First-principles data

FeP4 in C2/c by r²SCAN → average Bader volume of Fe 10.2 Å^3, average Bader volume of P 15.6 Å^3
AuZr4S8 in F-43m by r²SCAN → average Bader volume of Au 24.8 Å^3, average Bader volume of Zr 12.7 Å^3, average Bader volume of S 27.7 Å^3